First-principles data

formula; space group; case; functional; result
diantimony tritelluride (Sb2Te3); -; recoil event initiated on the antimony sublattice, tetradymite structure, PKA bonded to 6 Te, 140-atom supercell at 0 K, r2SCAN+rVV10 lattice, recoil about 3° off a bond axis, pointing away from that neighbour, 3° from the nearest bond direction, 127° from the c axis, impact parameter 0.2 Å with the Te atom 3.2 Å ahead, single trajectory at 22.6 eV recoil energy; r2SCAN molecular dynamics; PKA kinetic energy at t = 864.93 fs 0.14 eV
aluminium antimonide (AlSb); F-43m; recoil event initiated on the aluminum sublattice, 7.57 eV PKA bonded to 4 Sb, 144-atom supercell, 0 K, recoil along [0.34 0.92 -1], 49° from the direction to a bonded neighbor, impact parameter 1.1 Å relative to the Al atom 4.2 Å ahead, single trajectory; r2SCAN molecular dynamics; "PKA kinetic energy at t = 35.84 fs 4.03 eV; PKA kinetic energy at t = 54.35 fs 2.40 eV; PKA kinetic energy at t = 83.2 fs 0.56 eV; PKA kinetic energy at t = 122.16 fs 0.12 eV; PKA kinetic energy at t = 180.6 fs 0.22 eV; PKA kinetic energy at t = 273.12 fs 0.09 eV"
GaP; F-43m; recoiling P atom, bonded to 4 Ga, 144-atom cell at 0 K, kicked along [0.75 0.4 1], 54° from pointing at a bonded neighbour, on a line that passes 1.3 Å from the P atom 3.6 Å ahead, one trajectory after a recoil of 14.3 eV; r2SCAN molecular dynamics; "PKA kinetic energy at t = 434.44 fs 0.23 eV; PKA kinetic energy at t = 653.79 fs 0.38 eV"